- Si_Ni at the Σ3 (111)[1-10] STGB in CsCl-type NiAl, one solute atom per 0.57 nm²: GGA-PBEsol (remark: not checked against measurements) segregation energy from a substitutional site in bulk NiAl (negative if bound) (most stable site) -1.22 eV